Calculated properties

orthorhombic CePtIn2 in #63
functional: DFT (PBEsol)
ΔEf: -0.67 eV atom⁻¹

BaCdPCl in R3m
functional: TM
ΔEf: -1.19 eV atom⁻¹

Ru3MoN2 in P3m1
functional: DFT (r2SCAN)
ΔEf: 0.35 eV atom⁻¹

trigonal Zr3Co8In in #156, spins ferromagnetic
functional: DFT (PBEsol)
ΔEf: -0.30 eV atom⁻¹

rhombohedral InAl6P7 in #160
functional: DFT (r2SCAN)
ΔEf: -0.68 eV atom⁻¹

quaternary Heusler MnRhCoSn
functional: DFT-LDA
remark: doubtful: it includes the strain energy of another functional's geometry
ΔEf: -0.10 eV atom⁻¹

InGa3Al4N2Sb6 in Cm
functional: DFT (PBEsol)
ΔEf: 0.03 eV atom⁻¹

hexagonal Mo2CrN in #194
functional: hybrid DFT (HSE06)
remark: doubtful: it includes the strain energy of another functional's geometry
ΔEf: 0.17 eV atom⁻¹